Simulation summary

CoO2 [I41/amd] was studied in r²SCAN+U, where its K_0 equals 117 GPa.

ZrNb₄O₈ [P6̄m2] was studied in DFT (r2SCAN), where its net magnetic moment μ equals 0.00 μ_B/atom.